At the transition-state theory on r²SCAN+rVV10 level, the reaction Ru(EtCp)2 → Ru(EtCp)* + EtCp* (Ru(EtCp)2 = bis(ethylcyclopentadienyl)ruthenium) at a full inhibitor layer of iodoethane (bound by EtI → C2H5* + I*; 2.7 per nm²), less one molecule per cell, on bare Cu(111) (1.48 nm² cell, gas at 10 Pa) (remark: not checked against measurements; an unconfirmed saddle; the inhibitors move aside, over an unknown barrier; with estimated vibrations) shows a lg(A/s⁻¹) for the forward reaction of the adsorbed reactant, T = 250 °C of 13.9 and a log10 k_fwd (k_fwd in s⁻¹, adsorbed reactant) at 250 °C of -8.5.

According to RPBE//rev-vdW-DF2, the reaction TiNF* → TiN* + F* on N/Ti-terminated TiN(100) has an ETS − EIS, with the adsorbed reactant as initial state of 1.72 eV.

According to RPBE//rev-vdW-DF2, CCC* dissociation into C2* and C* on Ir(111) has an ETS − EIS, with the adsorbed reactant as initial state of 1.01 eV.

At the PBEsol level, W_4 supported on hydroxylated α-Al2O3 (0001) with 15.3 bridging OH/nm² (unreacted with the surface) (remark: the same calculation in r2SCAN+rVV10 missed its lab check; may include a change of the surface itself; rests on an intact structure that is metastable against reacting with the surface; the flat form isn't level) shows an energy of the heaped or upright form less the flat-lying form of -0.77 eV.

According to harmonic transition-state theory on r²SCAN+rVV10//rev-vdW-DF2, Rh(cyclo[C(CHCH3)CHCHCHCH])(cod)* → Rh(cod)* + cyclo[C(CHCH3)CHCHCHCH]* on Rh(111) (cod: 1,5-cyclooctadiene) (remark: the same calculation in rev-vdW-DF2 missed its lab check on barriers; the slab's lower magnetic state isn't used) has a log10 of the forward rate coefficient in s⁻¹ at 200 °C of 12.9, a log10 of the forward rate coefficient in s⁻¹ at 300 °C of 13.0, a log10 of the forward rate coefficient in s⁻¹ at 400 °C of 13.0 and a log10 of the reverse rate constant in s⁻¹ at 300 °C, per site at unit coverages of 5.5.

At the r²SCAN-D4//ωB97X-D3(BJ) level, the CH2F + I⁻ channel of DEA to gaseous CH2FI (remark: not checked against measurements) shows a thermochemical threshold at 0 K of -0.85 eV.

According to HSE06 ΔSCF on r²SCAN+rVV10 geometries, an F atom (in HF, which has no bond to the surface; bonded to H; donating an H bond to F) of reacted XeF2 (split into Xe (with no bond to the surface), HF (with H from the slab, with no bond to the surface) and F (on Si)) on (0001)-oriented 4H-SiC with all top-layer Si atoms capped 1:1 by H (coverage 1.02 per nm²) (remark: its lab check passed, but had no case like this; other products may be lower) has a F 1s core-electron binding energy (CEBE) from the adsorbate-free substrate's vacuum level on a scale anchored to one measured line of 691.42 eV.

According to optB88-vdW//r²SCAN+rVV10, the reaction O-H* + Mo(C6H6)2 → O-Mo(C6H6)(C6H6·H)* on methylated amorphous SiO2 as a model for SiOCH, with 2.8 Si–CH3 nm⁻² and 1.4 OH nm⁻² (1.45 nm² cell) (remark: not checked against measurements; a structure isn't fully relaxed; one patch of a glass that a learned potential made; the slab may have a lower form) has a final-state energy with products adsorbed, relative to reactants at infinite separation of -0.75 eV.

At the r²SCAN level, dissolved Co in TiC (Fm-3m) (rich limits set by the pure elements or spontaneous vacancies, ignoring other compounds) (remark: not checked against measurements) shows an equilibrium activation energy for diffusion by the interstitial mechanism, relative to its most stable site (Ti-rich limit) of 3.50 eV and an equilibrium activation energy for diffusion by the interstitial mechanism, relative to its most stable site (C-rich limit) of 4.30 eV.

At the PBEsol + Boltzmann transport with a constant relaxation time level, cubic perovskite SrNbO3 (Pm-3m) (r2SCAN structure) (remark: the same calculation in r2SCAN missed its lab check on Hall coefficients for a constant mean free path) shows a normal Hall coefficient at 295 K (low field, negative for n-type conduction) of -3.01 ×10⁻¹⁰ m³/C.

At the PBE0-D3(BJ)/SMD//B3LYP-D4 level, the aqueous cleavage of the Si-N bond of SiF3-NH2 (a cluster model of silicon nitride) by acid hydrolysis with H3O⁺ (3 further explicit waters, etchant at 1 mol/L, associative path) (remark: this method missed its lab check; probably too high, as the hydronium must stay beside the bond) shows a relative Gibbs energy of the post-reaction complex (25 °C, separated reactants as zero) of -55.9 kJ/mol.

According to ωB97M-V//ωB97X-D3(BJ), the gas-phase dissociation MoCpCl(CO)2⁺ → MoCl(CO)2 + Cp⁺ (remark: not checked against measurements; a ground state's spin is unsure) has a dissociation energy (T = 0 K) of 5.28 eV.